First-principles data

hybrid DFT (HSE06) gives Ge4SeTe3 (Cmmm, orthorhombic) (remark: without LO-TO splitting) a highest Γ-point phonon frequency of 180 cm-1. hybrid DFT (HSE06) gives CdSnSeO6 (P312, trigonal) (remark: without LO-TO splitting) a highest Γ-point phonon frequency of 708 cm-1.